First-principles data

Calculations on Ga4HgSb4Te (space group R3m, #160) with a fit to the RPA's screening (on r2SCAN's bands) yield an inverse screening length of 1.13 Å⁻¹.